{"compound": "Os4Au5", "space_group": "I4/mmm, #139", "method": "PET-OMat-S (machine-learned potential)", "mean atomic volume [Å^3/atom]": 16}